Simulation summary

crystal; symmetry; case; expt.; method; remark; calculated band gap [eV]
Co2Ag3Ir3; Amm2; -; -; PBEsol+DMFT; -; 0.00
Y2Mn2Ga2B; C2/m; under biaxial strain of +1% in the (100) plane, other dimensions fixed; -; r2SCAN meta-GGA; -; 0.00
MgSc2Te4; Ama2; -; -; HSE06 hybrid DFT; -; 2.25
ZnSnSSe; P63mc; (0001) in-plane biaxial strain of -0.5%; -; rev-vdW-DF2; -; 0.72
SiGe4; R-3m; -; Ge0.8Si0.2 (alloy, Fd-3m): band gap 0.86 eV (single crystal); r2SCAN meta-GGA; -; 0.52
La2RhIn4Pb2; I4/mmm; -; -; HSE06 hybrid DFT; -; 0.00
ZrTaSn2Se8; P2/m; -; -; DFT-LDA; -; 0.00
Hf3TiCr2Si4; Amm2; +1% uniaxial strain along [100]; -; HSE06 hybrid DFT; -; 0.00
CrRuIrGa; R3m; -1% axial strain in the [1-100] direction; -; HSE06 hybrid DFT; doubtful; 0.28
S7O6F30; R-3; -; -; DD-r2SCANH; -; 8.66
TiNbO4; I-4m2; sheared by +4.5% between the [100] and [001] axes; -; SCAN; -; 0.00
Pb3O4 (trilead tetraoxide); Pbam; pressure: 6 GPa; Pb3O4 (red lead, P42/mbc) at ambient pressure: band gap 2.14 eV; HSE06 hybrid DFT; -; 1.76
HfFe2In; P4/mmm; in the unit cell of TiFe2In; -; HSE06 hybrid DFT; -; 0.00
Co5Pd2; Immm; FM; -; DFT (PBEsol); -; 0.00
Mg4Sn3GeAs8; P1; -1% axial strain in the [001] direction; -; HSE06 hybrid DFT; -; 1.44
LiRhSe2; P-3m1; pressure: 4 GPa; -; PBEsol+DMFT; -; 0.66